Compound & Space group & Case & Functional & Remark & Result \\
\hline
CH3C(CH3)NCCH3 adsorbed on Al-terminated θ-CuAl2(001) & - & - & optB88-vdW//rev-vdW-DF2 & the same calculation in rev-vdW-DF2 missed its lab check & formation energy w.r.t. CH$_{4}$(g) + NH$_{3}$(g) + H$_{2}$(g) 3.58 eV \\
hexagonal TaSi$_{2}$ & P6$_{2}$22, hexagonal & neutral silicon vacancy (V$_{\mathrm{Si}}$), rich limits from the elemental reference phases or the onset of spontaneous vacancy formation, neglecting secondary compound phases & PBEsol on r2SCAN geometries & not checked against measurements & defect formation energy (Ta-rich) 1.44 eV; defect formation energy (Si-rich) 2.31 eV \\
CH adsorbed on the Rh(111) surface & - & - & r2SCAN+rVV10//rev-vdW-DF2 & the same calculation in rev-vdW-DF2 missed its lab check; the slab's lower magnetic state isn't used & formation energy referenced to gas-phase CH$_{4}$ and H$_{2}$ 0.60 eV \\
CH$_{2}$C(O)CHNCHO adsorbed on the Cu(111) surface & - & - & RPBE//rev-vdW-DF2 & the same calculation in rev-vdW-DF2 missed its lab check & E$_{f}$ (vs. CH$_{4}$(g), H$_{2}$O(g), NH$_{3}$(g), H$_{2}$(g)) 8.48 eV \\
SiH2 adsorbed on Ru(10-11) & - & - & r2SCAN+rVV10//rev-vdW-DF2 & the same calculation in rev-vdW-DF2 missed its lab check; some starts fell apart, so it may be short-lived & formation energy referenced to gas-phase SiH$_{4}$ and H$_{2}$ -2.47 eV \\
O interstitial in amorphous In-Zn-O (In:Zn = 1:2) & - & at a site where it rests at charge 0 as a peroxide ion, with O bonded to Zn at 1.97 Å, Zn at 2.08 Å, and O bonded to In at 2.13 Å, In at 2.23 Å, Zn at 2.42 Å, Fermi level at the conduction band minimum, against ½O2 & HSE06 (relaxed in HSE06) & a learned potential made the glass; not checked against measurements, and a related check on crystals missed; one site in one model & E$_{f}$ (q = 0) 1.14 eV; E$_{f}$ (q = -1) 0.91 eV; E$_{f}$ (q = -2) 0.29 eV \\
CH$_{2}$C(CH)OH adsorbed on the Ir(111) surface & - & - & rev-vdW-DF2 & this method missed its lab check & formation energy w.r.t. CH$_{4}$(g) + H$_{2}$O(g) + H$_{2}$(g) 2.48 eV \\
cyclo[CH2CH2CH2CH2CH] adsorbed on Si-terminated ZrSi2(021) (axes c < a < b) & - & - & rev-vdW-DF2 & this method missed its lab check & formation energy referenced to gas-phase CH$_{4}$ and H$_{2}$ 2.87 eV \\
Co(Me-amd) adsorbed on Co(0001) & - & Me-amd: N,N'-dimethylacetamidinate & optB88-vdW//rev-vdW-DF2 & the same calculation in rev-vdW-DF2 missed its lab check & ΔE$_{f}$ [Co(s), CH$_{4}$(g), NH$_{3}$(g), H$_{2}$(g) reference] 3.98 eV \\
CH$_{3}$NHCCH$_{2}$ adsorbed on the Ni(111) surface & - & - & RPBE//rev-vdW-DF2 & the same calculation in rev-vdW-DF2 missed its lab check & formation energy w.r.t. CH$_{4}$(g) + NH$_{3}$(g) + H$_{2}$(g) 4.25 eV \\
substitutional Cl at the O site in a-InGaZnO with In:Ga:Zn = 1:3:6 & - & on the site of the oxygen atom that had bonds of 1.83, 2.04 and 2.13 Å to Ga, Zn and In, E$_{F}$ at the bottom of the conduction band, with respect to ½Cl$_{2}$ and ½O$_{2}$ & DFT (r2SCAN) & a learned potential made the glass; not checked against measurements; one site in one model & E$_{f}$ (q = +1) 1.01 eV \\
Al(N(CH$_{3}$)$_{3}$) adsorbed at the Al/Co-terminated (110) face of CoAl & - & - & rev-vdW-DF2 & this method missed its lab check & ΔE$_{f}$ [Al(s), CH$_{4}$(g), NH$_{3}$(g), H$_{2}$(g) reference] 0.60 eV \\
SiHN(CH$_{3}$)$_{2}$ adsorbed on the (010) surface of NiSi with mixed Ni/Si termination (lattice parameters b < a < c) & - & - & RPBE//rev-vdW-DF2 & the same calculation in rev-vdW-DF2 missed its lab check & E$_{f}$ (vs. CH$_{4}$(g), NH$_{3}$(g), SiH$_{4}$(g), H$_{2}$(g)) 1.24 eV \\
Co(cyclo[C(CHCH3)CHCHCHCH])(EtCp) adsorbed on Si-terminated CoSi2(111) precovered with 16.1 Si per nm² & - & surface cell area 1.49 nm² & optB88-vdW//rev-vdW-DF2 & the same calculation in rev-vdW-DF2 missed its lab check on clean surfaces & energy of formation from Co(s), CH$_{4}$(g) and H$_{2}$(g) 12.79 eV; ΔE$_{ads}$ relative to the clean surface (positive = weaker adsorption) -0.16 eV \\
one F atom replacing one O atom in amorphous In-Ga oxide (In:Ga atomic ratio 1:5) & - & O site with O–Ga bonds of 1.83, 1.95 and 1.95 Å before defect formation, ε$_{F}$ at the CBM, μ = ½E(F$_{2}$) and ½E(O$_{2}$) & DFT (r2SCAN) & a learned potential made the glass; not checked against measurements; one site in one model & E$_{f}$ (q = +1) -0.76 eV \\
interstitial O in amorphous In-Ga-Zn oxide (In:Ga:Zn = 5:1:3) & - & mean over sites, Fermi level at the conduction band minimum, against ½O2 & hybrid DFT (HSE06) & a learned potential made the glass; not checked against measurements, and a related check on crystals missed & E$_{f}$ (q = 0) 0.88 eV; E$_{f}$ (q = -2) -0.53 eV \\
NH* on Si-terminated PtSi(011) (setting with b < a < c) & - & - & RPBE//rev-vdW-DF2 & the same calculation in rev-vdW-DF2 missed its lab check; the surface itself rearranges & formation energy referenced to gas-phase NH$_{3}$ and H$_{2}$ 0.57 eV \\
extra H atom at an interstitial site near the amorphous HfO$_{2}$/amorphous In$_{2}$O$_{3}$ interface & - & d = 0.9 Å from interface 2 into a-HfO$_{2}$, bonding: 1 O (q = +1), 2 In (q = -1), E$_{F}$ = VBM of a-In$_{2}$O$_{3}$, reference: molecular H$_{2}$ & hybrid DFT (HSE06) & one site in one model; not checked against measurements & E$_{f}$ (q = -1) 4.27 eV \\
SiF$_{2}$I surface species on C54-TiSi$_{2}$(131) with Si and Ti in the outermost layer (axis lengths a < b < c) & - & - & r2SCAN+rVV10//rev-vdW-DF2 & the same calculation in rev-vdW-DF2 missed its lab check & E$_{f}$ (vs. HF(g), SiH$_{4}$(g), HI(g), H$_{2}$(g)) -5.39 eV \\
one F atom replacing one O atom in amorphous Ga-Zn oxide (Ga:Zn atomic ratio 1:5) & - & mean over 3 sites with 2 Zn around the defect's anion, Fermi level at the conduction band minimum, against ½F2 and ½O2 & hybrid DFT (HSE06) & a learned potential made the glass; not checked against measurements; some of its traps are shallow in r2SCAN, and may ionise in a larger cell & E$_{f}$ (q = -1) 0.16 eV \\
C$_{6}$H$_{6}$-precovered Mo(110) (1.1 C$_{6}$H$_{6}$ per nm²) with adsorbed NH$_{2}$ & - & surface cell area 1.75 nm² & rev-vdW-DF2 & this method missed its lab check on clean surfaces & formation energy referenced to gas-phase NH$_{3}$ and H$_{2}$ -1.18 eV \\
AlH2Cp adsorbed on Al/Rh-terminated RhAl(110) & - & - & rev-vdW-DF2 & this method missed its lab check; some starts fell apart, so it may be short-lived & formation energy (against AlH2Cp(g)) -3.32 eV; energy of formation from Al(s), CH$_{4}$(g) and H$_{2}$(g) 3.26 eV \\
O-vacancy defect near the interface between HfO$_{2}$ and GaN(0001) & - & HfO$_{2}$/GaN interface #1 (Ga-polar, (0001)), 2.5 Å on the amorphous HfO$_{2}$ side, bonded to 3 Hf, E$_{F}$ at the valence-band top of GaN, O$_{2}$ molecules as reference & hybrid DFT (HSE06) & one site in one model; the defect moves or rebonds away from this site; not checked against measurements & E$_{f}$ (q = 0) 4.62 eV \\
Hf(NH$_{2}$)I adsorbed on HfN(100) exposing both Hf and N atoms & - & - & rev-vdW-DF2 & this method missed its lab check; the program warned about an electronic state & ΔE$_{f}$ [Hf(s), HI(g), NH$_{3}$(g), H$_{2}$(g) reference] -3.38 eV \\